scandium copper selenide (ScCuSe$_{2}$) in C2/m was studied in PET-OMAD-S (machine-learned potential), where its shear modulus (Hill average) equals 30.94 GPa, its Young's modulus (Hill average) equals 79.24 GPa, its Poisson's ratio (Hill average) equals 0.281, its longitudinal speed of sound in a polycrystal equals 4.279 km/s, its transverse speed of sound in a polycrystal equals 2.362 km/s and its elastic Debye temperature equals 288.9 K. ZnIn$_{4}$N$_{4}$S in R3m was studied in PET-OMat-S (machine-learned potential), where its shear modulus (Hill average) equals 42.95 GPa, its Young's modulus (Hill average) equals 113.7 GPa, its elastic constant C11 equals 187.3 GPa, its elastic constant C12 equals 76.38 GPa, its elastic constant C13 equals 59.87 GPa and its elastic constant C33 equals 198.7 GPa. Within PET-OMat-S (machine-learned potential), intermetallic CaAg$_{3}$Ga in I4mm is found to have a shear modulus (Hill average) of 7.57 GPa, a Young's modulus (Hill average) of 21.73 GPa, an elastic constant C11 of 53.97 GPa, an elastic constant C12 of 53.19 GPa, an elastic constant C13 of 57.35 GPa and an elastic constant C33 of 87.38 GPa. cesium silver rhodium chloride (Cs$_{2}$AgRhCl$_{6}$) in P$\bar{3}$m1 was studied in PET-OMAD-S (machine-learned potential), where its shear modulus (Hill average) equals 4.09 GPa, its Young's modulus (Hill average) equals 10.65 GPa, its elastic constant C11 equals 23.88 GPa, its elastic constant C12 equals 6.58 GPa, its elastic constant C13 equals 1.29 GPa and its elastic constant C33 equals 17.23 GPa. intermetallic Mg$_{2}$NbRh$_{4}$In in P4/mmm was studied in PBEsol, where its shear modulus (Hill average) equals 70.94 GPa, its Young's modulus (Hill average) equals 187.2 GPa, its elastic constant C11 equals 275.9 GPa, its elastic constant C12 equals 97.06 GPa, its elastic constant C13 equals 151.2 GPa and its elastic constant C33 equals 205.1 GPa. intermetallic RhNi$_{2}$Al$_{3}$ in P$\bar{3}$m1 was studied in SevenNet-l3i5 (machine-learned potential), where its shear modulus (Hill average) equals 36.96 GPa, its Young's modulus (Hill average) equals 103.2 GPa, its elastic constant C11 equals 235.7 GPa, its elastic constant C12 equals 138.4 GPa, its elastic constant C13 equals 119.2 GPa and its elastic constant C33 equals 257.5 GPa. Within Stillinger-Weber (force field), cadmium mercury sulfide (Cd$_{7}$HgS$_{8}$) in P3m1 is found to have a shear modulus (Hill average) of 39.11 GPa, a Young's modulus (Hill average) of 96.93 GPa, an elastic constant C11 of 116.4 GPa, an elastic constant C12 of 36.56 GPa, an elastic constant C13 of 32.62 GPa and an elastic constant C33 of 121.2 GPa. Mg$_{2}$SnSiP$_{4}$ in I$\bar{4}$ was studied in MACE-MPA-0 (machine-learned potential), where its shear modulus (Hill average) equals 28.66 GPa, its Young's modulus (Hill average) equals 76.54 GPa, its elastic constant C11 equals 107.7 GPa, its elastic constant C12 equals 64.96 GPa, its elastic constant C13 equals 64.61 GPa and its elastic constant C33 equals 94.61 GPa. intermetallic AuAg in Pmmn was studied in PET-OMAD-S (machine-learned potential), where its shear modulus (Hill average) equals 36.07 GPa, its Young's modulus (Hill average) equals 99.59 GPa, its Poisson's ratio (Hill average) equals 0.381, its longitudinal speed of sound in a polycrystal equals 3.520 km/s, its transverse speed of sound in a polycrystal equals 1.546 km/s and its elastic Debye temperature equals 203.0 K. Within PET-OMat-S (machine-learned potential), tantalum vanadium nitride (Ta$_{3}$V$_{3}$N$_{4}$) in P4mm is found to have a shear modulus (Hill average) of 94.57 GPa, a Young's modulus (Hill average) of 256.1 GPa, an elastic constant C11 of 475.6 GPa, an elastic constant C12 of 255.9 GPa, an elastic constant C13 of 174.0 GPa and an elastic constant C33 of 478.0 GPa. Within PET-OMAD-S (machine-learned potential), ZrAuIn in P-6m2 is found to have a shear modulus (Hill average) of 52.40 GPa, a Young's modulus (Hill average) of 137.0 GPa, an elastic constant C11 of 218.7 GPa, an elastic constant C12 of 102.9 GPa, an elastic constant C13 of 79.95 GPa and an elastic constant C33 of 140.8 GPa. intermetallic CaYIr$_{4}$ in F$\bar{4}$3m was studied in PET-MAD-S 1.6 (machine-learned potential), where its shear modulus (Hill average) equals 69.86 GPa, its Young's modulus (Hill average) equals 185.6 GPa, its elastic constant C11 equals 252.2 GPa, its elastic constant C12 equals 144.0 GPa, its elastic constant C44 equals 82.89 GPa and its Poisson's ratio (Hill average) equals 0.328.